Simulation summary

Formula & Symmetry & Case & Theory & Surface energy [J/m2] \\
\hline
Ti$_2$CuZn$_3$ & P6$_3$/mmc & (10-11) slab & r2SCAN & 1.86 \\
Al$_6$WO$_{12}$ & R32 & (0001) slab & r2SCAN & 1.28 \\
BaSrRe2O6 & Fm-3m & (110) surface & r2SCAN & 1.48 \\
Sr$_2$CdAs$_2$ & Cmc2$_1$ & (010) slab & r2SCAN+rVV10 & 0.89 \\
Li5InO4 & Pmmn & (101) surface & r2SCAN & 0.81 \\
Ca$_5$P$_3$ & P6$_3$/mcm & (11-20) slab & r2SCAN+rVV10 & 0.93 \\
CaBe(CO3)2 & P-421m & (212) surface & r2SCAN & 0.50 \\
TlAuS2 & P4/mbm & (110) surface & r2SCAN & 0.16 \\
Fe$_6$CoIrPt & P-3m1 & (11-21) slab & r2SCAN & 2.46 \\
Li$_2$BON & Pmmn & (011) slab & r2SCAN & 0.52 \\
Cs2SrCdI6 & I4/m & (100) surface & r2SCAN+rVV10 & 0.22 \\
SrTh$_2$H$_6$ & Immm & (010) slab & r2SCAN & 0.91 \\